DFT results

Within r2SCAN+rVV10, the ligand transfer O* + BF3 → O-BF2* + F*, which hands F to a top In atom (originally bonded to 5 O) on bare bixbyite-type In₂O₃(111) (simulation cell with a 1.78 nm² cross-section parallel to the surface) is found to have a Bader charge of the reacting In atom in the activated complex of 1.95 e, a Bader charge of the reacting O atom in the activated complex of -1.51 e, a Bader charge of the reacting B atom in the activated complex of 2.48 e and a Bader charge of the reacting F atom in the activated complex of -0.78 e. Within r2SCAN+rVV10, ZrO₂ in the monoclinic P21/c phase with cation-site fractions of 6.25% Y and 3.12% Ge and a compensating O-site vacancy fraction of 1.56% (cell and ions relaxed to zero stress, single Zr₂₉Y₂GeO₆₃ SQS cell) is found to have a mean Bader charge on Y atoms of 2.24 e, a mean Bader charge on Zr atoms of 2.68 e, a mean Bader charge on Ge atoms of 2.46 e and a mean Bader charge on O atoms of -1.34 e.